Simulation summary

| compound | space group | method | remark | harmonic mean of the directional hole effective masses [m₀] |
|---|---|---|---|---|
| CsBr₂F | P4/mmm, no. 123 | PBEsol | doubtful | 1.870 |